DFT results

compound  symmetry  system  functional  remark  result
SiI₃(ads) → SiI₂(ads) + I(ads) on Si-terminated IrSi(011) (axes b < a < c)  -  -  rev-vdW-DF2  not checked against measurements  ΔE of reaction with adsorbates at infinite separation -0.77 eV
gaseous InMe(NMe3)  -  name: methyl(trimethylamine)indium  binary-encounter-Bethe (BEB) theory on Hartree-Fock orbitals with an ωB97M-V threshold  not checked against measurements  electron-impact ionization rate constant (Maxwellian EEDF, Te = 2 eV) 1.6e-15 m³/s; electron-impact ionization rate constant (Maxwellian EEDF, Te = 3 eV) 7.5e-15 m³/s; electron-impact ionization rate constant (Maxwellian EEDF, Te = 5 eV) 3.3e-14 m³/s; electron-impact ionization rate constant (Maxwellian EEDF, Te = 10 eV) 1.4e-13 m³/s
a-SiO₂ (4.1 OH/nm²)  -  reaction O-H* + HfCp2Cl2 → O-Hf(C5H5)Cl2* + CpH (HfCp2Cl2 = dichlorobis(cyclopentadienyl)hafnium) at a full inhibitor layer of (dimethylamino)trimethylsilane (bound by SiMe3(NMe2) + H* → SiC3H9* + C2H7N; 2.8 per nm²), less one molecule per cell,, 1.45 nm² supercell, gas pressure 10 Pa  transition-state theory on r2SCAN+rVV10  not checked against measurements; one patch of a glass that a learned potential made; the slab has a lower form; with estimated vibrations  log10 of net reaction events per site per second at 150 °C, disregarding competing reactions -16.8; log10 of net reaction events per site per second at 250 °C, disregarding competing reactions -14.2; log10 of net reaction events per site per second at 350 °C, disregarding competing reactions -12.5
third transition state in the aqueous cleavage of the Si-Ge bond of SiH2(GeH3)-GeH3 (a cluster model of SiGe) by OH⁻ with N(CH3)4⁺  -  3 further explicit waters, etchant at 1 mol/L, its parts already together, associative path; at this point: H transfer  ωB97M-V/SMD//B3LYP-D4  -  IAO partial charge of the central Si 0.88 e; leaving Ge atom charge (IAO) -0.12 e
free-standing (001) slab of polar orthorhombic (Pca21) ZrO₂ with 6 cation layers  -  polar axis ∥ c, H₂O coverage of 1 per 27 Å² cell on each face, face signs from as-cut P  HSE06 on r2SCAN+rVV10 geometries  not checked against measurements; the film left that phase as it relaxed, and what it became depends on the search; sensitive to the arrangement of H; the k-mesh can miss a band edge  ionization potential of the positively poled surface 7.78 eV; IP (P⁻ surface) 7.87 eV; P+ surface electron affinity 2.44 eV; χ (P⁻ surface) 2.53 eV; calculated energy gap (counting any surface states) 5.34 eV
CsCl-type NiAl  -  niobium replacing aluminum (Nb_Al)  PBEsol  not checked against measurements  defect relaxation volume 6.6 Å³; formation energy sensitivity to equibiaxial tensile strain in the (001) plane, ∂E_form/∂ε -49 meV/%; formation energy change per unit tensile strain under [100] uniaxial stress -15 meV/%
Rh6 cluster on a (0001)-oriented α-Al₂O₃ substrate fluorinated to a surface density of 15.3 bridging F/nm²  -  best structure from the search, no reaction with the substrate  PBEsol  the same calculation in r2SCAN+rVV10 missed its lab check; the program warned about an electronic state; its magnetic state differs between methods  E_(N−1) + E1 − EN (adsorbed clusters and isolated adatom) 4.49 eV
ScClI⁺ formation from gas-phase ScCl₂I (e⁻ + ScCl₂I → ScClI⁺ + Cl + 2e⁻)  -  -  B2GP-PLYP-D3(BJ)//ωB97X-D3(BJ)  not checked against measurements  0 K thermochemical threshold energy 12.17 eV
clean Ru(0001)  -  reaction Ru(EtCp)(dmpd) → C14H19Ru* + H* (by C-H scission; Ru(EtCp)(dmpd) = (2,4-dimethylpentadienyl)(ethylcyclopentadienyl)ruthenium), supercell area of 1.01 nm²  optB88-vdW//r2SCAN+rVV10  r2SCAN+rVV10 missed its lab check on barriers; a lower path may exist; crowded by its periodic images; the adsorbed molecule has a nearly broken bond  activation energy from the adsorbed state 1.47 eV
BOC(CF₃)(CHC(CF₃)(O))* → hfac* + B* on the Ir(211) surface  -  hfac: hexafluoroacetylacetonate  RPBE//rev-vdW-DF2  not checked against measurements  ΔE of reaction with adsorbates at infinite separation -0.08 eV
gas-phase dissociative electron attachment e⁻ + SiHEt → SiEt⁻ + H  -  -  CCSD(T)//ωB97X-D3(BJ)  not checked against measurements  0 K thermochemical threshold energy 2.29 eV
a-In–Ga–Zn–O with cation ratio In:Ga:Zn = 5:1:6  -  In atom (neighbours O at 2.15, 2.15, 2.17, 2.20, 2.20 and 2.31 Å; nearest metal In at 3.13 Å; 5.35 Å from the defect) at an O vacancy (charge +1; the missing O was bonded to 1 In and 2 Zn; nearest metals Zn at 1.9 Å, Zn at 1.9 Å, In at 2.3 Å, Zn at 2.8 Å and Zn at 3.1 Å)  LAK on r2SCAN geometries  not checked against measurements; a learned potential made the glass; it may ionize in a larger cell; the isotropic part lacks core polarization; this form is never the stable one in HSE06  Fermi contact term for ¹¹⁵In 91.0 MHz; ¹¹⁵In hyperfine coupling tensor principal component (smallest in magnitude) 89.0 MHz; intermediate-magnitude principal value of the ¹¹⁵In hyperfine tensor 89.0 MHz; A_max(¹¹⁵In) (hyperfine principal value of largest magnitude) 96.0 MHz
structurally rearranged, initially clean (001) face of monoclinic HfO₂ with 0.9 oxygen atoms per square nanometer each replaced by 2 F  -  cell area 1.05 nm²  HSE06//r2SCAN+rVV10  a rebuilt layer, which a real surface needn't reach  modification-induced vacuum level shift, measured against the potential deep inside the slab -0.08 eV
mono-H-terminated Si(100)-(2×1) (one H bonded to each dimer atom)  -  etch step (*Ge)2(*SiH)SiF + HF(g) + H2O(g) → (*Ge)(*SiH)SiF2 + *GeH + H2O(g) (HF breaking the Si-Ge back bond, with H2O as the proton's relay; Ge in place of two of the site's Si neighbours), cell area 1.18 nm²  ωB97M-V//r2SCAN+rVV10  r2SCAN+rVV10 missed its lab check on barriers; a higher saddle may lie on the way; the saddle covers only a later part of the step  activation barrier relative to the adsorbed state 1.25 eV; energy of the transition state relative to the isolated reactants 0.40 eV
aqueous-phase conversion of [B(HO₂)(OH)₃]⁻ to [B(HO₂)₂(OH)₂]⁻ by H₂O₂ with release of H₂O  -  ligand, in any protonation state: peroxide  r2SCAN-D4/SMD//B3LYP-D4 with 12 explicit outer waters  not checked against measurements, and ωB97M-V/SMD's mean absolute error on binding constants is 1.8 log units  log_10 K (25 °C) 3.4
the gas-phase dissociation AsH(OH)⁻ → AsH⁻ + OH  -  -  ωB97M-V//ωB97X-D3(BJ)  not checked against measurements  fragmentation energy at 0 K 3.15 eV
gas-phase reaction SiCl2(NMe3) → SiCl2 + NMe3  -  -  a collision-limit estimate on ωB97M(2)//PBE0-D3(BJ)  not checked against measurements  upper limit of log10 k∞ (k∞ in s⁻¹) at 200 °C 5.7; upper limit of log10 k∞ (k∞ in s⁻¹) at 300 °C 7.9; upper limit of log10 k∞ (k∞ in s⁻¹) at 400 °C 9.4
gas-phase reaction ReO3Me + HF → ReO3F + CH4  -  -  ωB97M(2)//PBE0-D3(BJ)  not checked against measurements  enthalpy of reaction at 298 K -59.8 kJ mol⁻¹
wurtzite AlN  P6₃mc  sulfur replacing nitrogen (S_N), q = +1, defect density 1×10²⁰ cm⁻³, without phonon-carrier scattering  HSE06 (partly with r2SCAN force constants) + T-matrix and Boltzmann transport  the same calculation in r2SCAN missed its lab check on dopants that give free carriers; the defect's scattering is probably a little low  mean phonon scattering rate at 2 THz due solely to defect-induced IFC changes 0.13 ns⁻¹; mean phonon scattering rate at 3 THz due solely to defect-induced IFC changes 0.84 ns⁻¹; mean phonon scattering rate at 4 THz due solely to defect-induced IFC changes 3.7 ns⁻¹; mean phonon scattering rate at 6 THz due solely to defect-induced IFC changes 94 ns⁻¹; mean phonon scattering rate at 8 THz due solely to defect-induced IFC changes 91 ns⁻¹; mean phonon scattering rate at 12 THz due solely to defect-induced IFC changes 61 ns⁻¹
a-In–Ga–Zn–O with cation ratio In:Ga:Zn = 4:2:3  -  O atom (bonded to 1 Ga and 3 Zn; 2.98 Å from the defect) at interstitial H (charge -1; as H on metal; nearest metals Zn at 1.7 Å, In at 2.0 Å, Zn at 2.4 Å, Ga at 3.2 Å and In at 3.2 Å)  r2SCAN  not checked against measurements; a learned potential made the glass; usually not the lowest form at this charge; without the cell's charged background, about 0.2 eV higher per unit of positive charge; with the core hole its sign may differ  O 1s BE shift (initial state only) vs. mean O BE of the defect-free film 0.00 eV; O 1s binding energy shift in the initial-state approximation, relative to the same atom without the defect -0.13 eV
Ir(CO)₂ + I⁺ + 2e⁻ channel in the electron ionization of gas-phase IrI(CO)₂  -  -  PBE0-D3(BJ)//ωB97X-D3(BJ)  not checked against measurements; includes a large, rough spin-orbit shift  0 K thermochemical threshold energy 13.27 eV
amorphous InGaZnO₄ with a low mass density of 4.75 g cm⁻³  -  In atom (neighbours O at 2.06, 2.10, 2.14, 2.17 and 2.19 Å; nearest metal Zn at 3.08 Å), quenched, defect-free, sample ID 4  r2SCAN ΔSCF  not checked against measurements; a learned potential made the glass  ΔBE(In 3d) relative to the In mean in the defect-free film -0.22 eV
CH₃C(C)(CH₃)NH₂(ads) → CH₃C(C)(CH₂)NH₂(ads) + H(ads) on the Co(0001) surface  -  -  r2SCAN+rVV10//rev-vdW-DF2  not checked against measurements  ΔE of reaction with adsorbates at infinite separation 0.29 eV
a-In–Ga–Zn–O with cation ratio In:Ga:Zn = 1:3:2  -  O atom (bonded to 2 Ga and 1 Zn; 3.72 Å from the defect) at interstitial H (charge -1; as a hydroxyl; nearest metals Zn at 2.4 Å, In at 2.7 Å, Ga at 2.7 Å, Zn at 2.7 Å and In at 2.8 Å)  HSE06 on r2SCAN geometries  such values missed their lab check; a learned potential made the glass; metals trap two of the electrons, and in HSE06 such forms are almost never as stable as charge +1; includes a lasting rearrangement of the glass  ¹⁷O quadrupole coupling constant (C_Q) -3.23 MHz